Calculated properties

amorphous SiO2 surface with 1.4 free OH/nm², etch step (*O)SiF3 + HF(g) + NH3(g) → *OH + NH3(g) + SiF4(g) (HF breaking the last Si-O back bond, with NH3 as the proton's relay; once the site has reacted with 2 HF), four-coordinate Si site, Si-F = 1.56/1.57/1.58 Å and Si-O = 1.59 Å in the initial state, 1.59 Å bond dissociates, 1.45 nm² periodic cell
functional: r2SCAN+rVV10
remark: one patch of a glass that a learned potential made; one site of one small amorphous model; the surface is metastable, as it has a lower form
highest occupied level of the slab (before the step, relative to vacuum): -8.30 eV
lowest unoccupied level of the slab (before the step, relative to vacuum): -2.38 eV
highest occupied level of the slab (after the step, with any gaseous product gone, relative to vacuum): -8.02 eV
lowest unoccupied level of the slab (after the step, with any gaseous product gone, relative to vacuum): -2.07 eV